Simulation summary

Task: estimate the rev-vdW-DF2 result for GeSc$_4$Te$_7$ (space group P$\bar{3}$m1, no. 164).
Answer: m$_h$* (harmonic average over directions) 0.366 mₑ

Task: estimate the DFT (PBE) result for AlSc$_3$Y$_2$N$_6$ (space group Cm, no. 8).
Answer: m$_h$* (harmonic average over directions) 0.508 mₑ

Q: What does DFT (PBE) give for GeSi$_3$O$_8$ (space group C2/m, no. 12) (-1.5% biaxial strain in the (100) plane)?
A: The m$_h$* (harmonic average over directions) is 1.354 mₑ and the average in-plane stress (σ$_{xx}$ + σ$_{yy}$)/2 (tensile > 0) is -7.829 GPa.

Task: estimate the DFT (PBE) result for BaSrZrPbO6 (space group Pmmm) (remark: doubtful).
Answer: m$_h$* (harmonic average over directions) 1.165 mₑ

Task: estimate the DFT (PBEsol) result for Pb$_7$S$_5$Te$_2$ (space group C2/m, no. 12) (remark: doubtful: the gap is so narrow that the bands may be inverted).
Answer: m$_h$* (harmonic average over directions) 0.130 mₑ

Task: estimate the DFT (PBE) result for CdPb$_3$SSe$_3$ (space group R3m, no. 160) (-1% biaxial strain in the (0001) plane).
Answer: m$_h$* (harmonic average over directions) 0.229 mₑ, energy difference ΔE with respect to the unstrained lattice 1.512 meV atom⁻¹ and average in-plane stress (σ$_{xx}$ + σ$_{yy}$)/2 (tensile > 0) -0.842 GPa

Task: estimate the DFT (PBEsol) result for NbTaN$_2$ (space group Imm2, no. 44).
Answer: m$_h$* (harmonic average over directions) 0.157 mₑ, G$_H$ 259.7 GPa, polycrystalline Young's modulus (Hill) 624.5 GPa, Voigt-Reuss-Hill Poisson ratio ν$_{VRH}$ 0.202 and longitudinal wave velocity of the polycrystalline aggregate 7.690 km s⁻¹

Q: What does DFT (PBEsol) give for AlIn$_2$GaO$_6$ (space group R3, no. 146)?
A: The m$_h$* (harmonic average over directions) is 1.891 mₑ, the G$_H$ is 82.49 GPa, the polycrystalline Young's modulus (Hill) is 216.7 GPa, the single-crystal elastic constant C11 is 337.6 GPa and the single-crystal elastic constant C12 is 157.4 GPa.

Q: What does DFT (PBE) give for Ga5InN6 (space group R3)?
A: The m$_h$* (harmonic average over directions) is 0.387 mₑ.

Q: What does DFT-LDA give for Ga$_2$B$_2$N$_3$P (space group Pmm2, no. 25) (at 2 GPa) (remark: doubtful)?
A: The m$_h$* (harmonic average over directions) is 1.130 mₑ.

Task: estimate the r2SCAN+rVV10 result for alpha-B$_6$O (-0.8% uniaxial strain along [1-100]) (remark: doubtful).
Answer: m$_h$* (harmonic average over directions) 0.513 mₑ

Task: estimate the GFN1-xTB (tight binding) result for WSSe (space group P$\bar{3}$m1, no. 164) (-1% uniaxial strain along [11-20]).
Answer: m$_h$* (harmonic average over directions) 0.744 mₑ, energy difference ΔE with respect to the unstrained lattice 1.094 meV atom⁻¹ and uniaxial stress (tension positive) -1.975 GPa

Q: What does DFT (PBE) give for Cd2HfSnO6 (space group R3)?
A: The m$_h$* (harmonic average over directions) is 2.502 mₑ, the G$_H$ is 72.60 GPa, the polycrystalline Young's modulus (Hill) is 189.2 GPa, the single-crystal elastic constant C11 is 287.2 GPa and the single-crystal elastic constant C12 is 134.2 GPa.

Task: estimate the GLLB-SC result for InB$_2$N$_3$ (space group Fmm2, no. 42) (remark: doubtful).
Answer: m$_h$* (harmonic average over directions) 1.102 mₑ

Q: What does DFT (PBE) give for SbPO$_5$ (space group Cc, no. 9) (remark: doubtful)?
A: The m$_h$* (harmonic average over directions) is 6.082 mₑ.

Task: estimate the DFT (PBEsol) result for GaInO$_3$ (space group Cm, no. 8).
Answer: m$_h$* (harmonic average over directions) 1.894 mₑ

Task: estimate the PBEsol+U result for ZnMgO$_2$ (space group P3m1, no. 156).
Answer: m$_h$* (harmonic average over directions) 0.818 mₑ

Q: What does optB88-vdW give for AlN (space group P6$_3$/mmc, no. 194)?
A: The m$_h$* (harmonic average over directions) is 1.911 mₑ.

Q: What does PBE+D3(BJ) give for Al$_3$As$_2$Sb (space group P3m1, no. 156)?
A: The m$_h$* (harmonic average over directions) is 0.235 mₑ.

Task: estimate the DFT (r2SCAN) result for TaHf$_2$LaO$_8$ (space group I$\bar{4}$, no. 82) (remark: doubtful).
Answer: m$_h$* (harmonic average over directions) 2.196 mₑ

Task: estimate the DFT (PBEsol) result for ZrSiC$_2$ (space group P3m1, no. 156).
Answer: m$_h$* (harmonic average over directions) 1.150 mₑ

Task: estimate the DFT (PBEsol) result for Ga$_5$P$_4$As (space group R3m, no. 160) (+1.6% uniaxial strain along [1-100], other dimensions held).
Answer: m$_h$* (harmonic average over directions) 0.184 mₑ, energy difference ΔE with respect to the unstrained lattice 2.544 meV atom⁻¹ and uniaxial stress (tension positive) 2.444 GPa

Q: What does DFT (PBE) give for Pb2ZrSnO6 (space group Fm-3m) (remark: doubtful)?
A: The m$_h$* (harmonic average over directions) is 1.614 mₑ.

Q: What does DFT (PBE) give for Cd$_2$MgSeTe$_2$ (space group P3m1, no. 156)?
A: The m$_h$* (harmonic average over directions) is 0.212 mₑ, the G$_H$ is 13.52 GPa, the polycrystalline Young's modulus (Hill) is 36.23 GPa, the single-crystal elastic constant C11 is 58.89 GPa and the single-crystal elastic constant C12 is 28.27 GPa.

Q: What does DFT (r2SCAN) give for SiO2 (space group I4/mmm) (at 12 GPa)?
A: The m$_h$* (harmonic average over directions) is 1.694 mₑ.

Task: estimate the DFT (PBEsol) result for SnGa$_8$GeO$_{16}$ (space group P$\bar{1}$, no. 2) (-3% biaxial strain in the (010) plane) (remark: doubtful).
Answer: m$_h$* (harmonic average over directions) 3.047 mₑ

Task: estimate the DFT (r2SCAN) result for InI (space group Cmcm) (-0.8% uniaxial strain along [010]).
Answer: m$_h$* (harmonic average over directions) 0.268 mₑ, energy difference ΔE with respect to the unstrained lattice 0.215 meV atom⁻¹ and uniaxial stress (tension positive) -0.206 GPa

Task: estimate the vdW-DF-cx result for InGaAl2Se6 (space group Cm) (remark: doubtful).
Answer: m$_h$* (harmonic average over directions) 0.810 mₑ

Q: What does DFT (PBE) give for SnAl$_2$BaO$_6$ (space group R32, no. 155) (at 6 GPa)?
A: The m$_h$* (harmonic average over directions) is 0.995 mₑ.

Q: What does DFT (PBEsol) give for β-Si$_3$N$_4$ (-2% biaxial strain in the (10-10) plane)?
A: The m$_h$* (harmonic average over directions) is 1.047 mₑ and the average in-plane stress (σ$_{xx}$ + σ$_{yy}$)/2 (tensile > 0) is -9.931 GPa.

Task: estimate the DFT (PBEsol) result for Cd6S5Se (space group P3m1).
Answer: m$_h$* (harmonic average over directions) 0.344 mₑ

Q: What does r2SCAN+D3(BJ) give for RuO4 (space group C2/c) (at 6 GPa)?
A: The m$_h$* (harmonic average over directions) is 1.543 mₑ.